Q: What does MEAM (force field) give for Pt5Ni4 in I4/mmm?
A: The elastic modulus C44 is 98.82 GPa, the ν_VRH is 0.363, the vL (polycrystal) is 4.465 km/s, the transverse acoustic velocity vT in polycrystalline form is 2.069 km/s and the Debye temperature from elastic constants is 292.9 K.

Q: What does PET-OMat-S (machine-learned potential) give for a neutral Te vacancy (site 2 of 2) in La8GeTe4S3 in R-3m (32-atom cell, from the pure elements)?
A: The formation enthalpy is 3.88 eV.

Q: What does vdW-DF-cx give for the (010) surface of Ti5TaN6 in C2/m (4.5 Å film)?
A: The vacuum work function is 3.01 eV.

Task: estimate the r²SCAN result for N substituting for O (2-fold site) in SrH2PbO2Br2 in Cm (1 in 16).
Answer: total magnetic moment per cell 1 Bohr magnetons